Simulation summary

Formula, Symmetry, Case, Theory, Remark, Result
gaseous ZrFCl, -, name: chlorofluorozirconium, binary-encounter-Bethe (BEB) theory on Hartree-Fock orbitals with an ωB97M-V threshold, not checked against measurements; its ionization threshold is unsure, total electron-impact ionization cross section Q_ion(10 eV) 0.750 Å²; total electron-impact ionization cross section Q_ion(12 eV) 1.28 Å²; total electron-impact ionization cross section Q_ion(15 eV) 2.43 Å²
hexagonal gallium(III) nitride, -, "magnesium substitutional on gallium neighboring a lithium substitutional on gallium, total magnetic moment 2 μB for q = +1 and 1 μB for q = 0", HISS, the same atoms are lower as another defect; such values missed their lab check, "vertical emission energy for radiative electron capture at charge state +1 1.96 eV; vertical optical ionization energy, hole to the valence band, initial charge state +1 2.10 eV"
O_i in a-InGaZnO₄, -, "at a site where it rests at charge 0 as a peroxide ion, with O bonded to Ga at 2.05 Å, and O bonded to In at 2.15 Å, In at 2.21 Å, In at 2.65 Å, Fermi level at the conduction band minimum, against ½O2", HSE06, "a learned potential made the glass; not checked against measurements, and a related check on crystals missed; one site in one model; includes a lasting rearrangement of the glass", formation energy at charge -2 -0.51 eV
the reaction NiCl2* → NiCl* + Cl* on Ni(111), -, -, harmonic transition-state theory on RPBE//rev-vdW-DF2, -, "decadic logarithm of the forward rate coefficient in s⁻¹ at 200 °C 9.4; decadic logarithm of the forward rate coefficient in s⁻¹ at 300 °C 10.0; decadic logarithm of the forward rate coefficient in s⁻¹ at 400 °C 10.4; log10(k_rev/s⁻¹) at 300 °C, per site at unit coverages 11.2; log10 of the reactive sticking coefficient at 300 °C 0.0"
V_N defect in the interface region of Si₃N₄ on Si(001), -, 3.7 angstroms inside the Si₃N₄ (amorphous) from interface 1, r2SCAN, one site in one model; the same calculation in HSE06 missed its lab check, defect level (+1/0) above E_V of silicon 0.16 eV; defect level (0/-1) above E_V of silicon 0.51 eV
the aqueous cleavage of the Si-N bond of SiH(OH)2-NHSiH3 (a cluster model of silicon nitride) by HF2⁻ with NH4⁺, -, "3 further explicit waters, etchant at 1 mol/L, its parts already together, associative path", ωB97M-V/SMD//B3LYP-D4, this method missed its lab check; ωB97M-V's Si-N barriers are far below those from measured etch rates, ΔG‡ at 25 °C (maximum rise in G from the reactants or any prior minimum) 48.5 kJ/mol; log10(k_Eyring/s⁻¹) per bond at 25 °C with 1 mol/L pre-associated etchant 4.3
Mg-doped monoclinic HfO₂ (P21/c) with Mg on 6.25% of cation sites and charge-compensating vacancies on 3.12% of O sites, -, "polar-phase (111) in-plane lattice, ε_∥ = -2%, this phase in its lowest-energy epitaxial orientation, single quasirandom Hf₃₀Mg₂O₆₂ supercell", r2SCAN+rVV10, the monoclinic phase is strongly distorted, average volume per cation 33.83 Å³; mean of the two in-plane normal stresses (positive in tension) -1.9 GPa
gas-phase protolysis RuCp2 + CH3CH2OH → Ru(CH3CH2O)Cp + CpH, -, -, ωB97X-D3(BJ), -, entropy of reaction at 298 K and 1 bar 46.0 J/(mol K); zero-point energy correction to the reaction enthalpy -4.7 kJ/mol
clean (0001) surface of cobalt, -, "band of the rock of CH3 bonded to C (mixed with the C-C stretch of CH3 bonded to C; one mode per cell) at the reacting site after the step EtSH → SEt* + H* (EtSH dissociates at a bond to H), lateral cell size 0.8 nm²", r2SCAN+rVV10, the product may have lower forms, contribution of the assigned motion to the band 49 %
amorphous SiO₂ with a surface OH density of 4.1 nm⁻², -, "band of the rock of CH3 bonded to C (mixed with the N-C stretch of CH2 bonded to C and N; C-C stretch of CH3 bonded to C; the lower in wavenumber of 2 such; one mode per cell) at the reacting site before the step O-H* + (O)2Hf(NEtMe)2* → (O)3Hf(NEtMe)* + HNEtMe (earlier: Hf(NEtMe)4 binds at O-H and loses NEtMe as HNEtMe, then the grafted group loses NEtMe as HNEtMe to another O-H), lateral cell size 1.5 nm²", rev-vdW-DF2, "such values missed their lab check in r2SCAN+rVV10; one small patch, and a learned potential made the glass", harmonic normal-mode frequency 864 1/cm
a regular O atom (as a self-trapping site) near the interface of amorphous Al2O3 on amorphous InGa3Zn2O8, -, "1.9 Å into the amorphous Al2O3 from interface 2, at a site bonded to 2 Al", HSE06, one site in one model, net spin magnetic moment in charge state 0 0.00 μB
aqueous reaction [Au(C₂H₈NO)(OH)(H₂O)₂]3+ ⇄ [Au(C₂H₆NO)(H₂O)₂]2+ + H₂O + H+, -, "ligand, in any protonation state: ethanolamine", ωB97M-V/SMD//B3LYP-D4 with no outer waters and a literature proton hydration energy, this method missed its lab check; the method's mean absolute error on like measurements is 4.1 log units; a structure keeps a stray imaginary mode, pK_a at 25 °C -15.0; standard reaction Gibbs energy at 25 °C -85.5 kJ/mol
dissociation of adsorbed CH₂NH to adsorbed CH₂ and NH on Si-terminated HfSi(210) (lattice constants b < c < a), -, -, rev-vdW-DF2, -, "stretched C-N bond length in the TS geometry (bond breaking) 2.07 Å; imaginary frequency of the transition state (magnitude, rigid slab) 555 1/cm; net atomic Bader charges summed over the adsorbate in the transition state -1.39 e; ΔZPE‡ (forward) -0.14 eV"
amorphous phase of In-Ga-Zn-O with 5:1:6 cation stoichiometry, -, "O atom (bonded to 2 In and 1 Zn; 3.66 Å from the defect) at interstitial H (charge +1; as a hydroxyl; nearest metals Zn at 2.4 Å, Zn at 2.4 Å, In at 2.6 Å, Ga at 2.7 Å and In at 2.9 Å)", HSE06 on r2SCAN geometries, such values missed their lab check; a learned potential made the glass, ¹⁷O NMR quadrupolar coupling parameter C_Q 4.57 MHz
gas-phase ion-pair formation e⁻ + PH(NMe2) → PH⁻ + NMe2⁺ (rearranged) + e⁻, -, -, ωB97M-V//ωB97X-D3(BJ), not checked against measurements, 0 K thermochemical threshold energy 7.73 eV
zinc-blende CdTe, F-43m, "Cl on Te's site next to In on Cd's site, charge 0, atom: Cd with 1 Cl at 2.75 Å and 3 Te at 2.80 to 2.82 Å, 2.8 Å from the defect", PBEsol ΔSCF on r2SCAN geometries, "such values missed their lab check, which had only other elements", Cd 3d XPS chemical shift relative to the defect-free host 0.25 eV